First-principles data

* a-InGaZnO4 model prepared by cooling at 270 K/ps, O atom (neighbours Ga at 1.86 Å (which has 4 O), In at 2.13 Å (4 O), In at 2.14 Å (5 O); 2.62 Å from the defect) at an O vacancy (charge +1; the missing O was bonded to 2 In, 1 Ga and 1 Zn; nearest metals Ga at 1.9 Å, Zn at 2.0 Å, In at 2.2 Å, In at 2.3 Å and In at 3.7 Å): HSE06 on r2SCAN geometries (remark: not checked against measurements; a learned potential made the glass; it may ionize in a larger cell; this form is never the stable one in HSE06) ¹⁷O Fermi contact term -145 MHz, ¹⁷O hyperfine tensor eigenvalue closest to zero -138 MHz, ¹⁷O hyperfine tensor eigenvalue of second-largest magnitude -140 MHz, principal ¹⁷O HFCC (largest in magnitude) -156 MHz